Simulation summary

a-InGaZnO<sub>4</sub> cooled at a rate of 3 × 10¹² K/s, O atom (bonded to 3 In and 1 Zn at 2.01 to 2.18 Å), pristine structure from quench run 1 by LAK on r2SCAN geometries (remark: such values missed their lab check; a learned potential made the glass) → ¹⁷O C_Q -2.20 MHz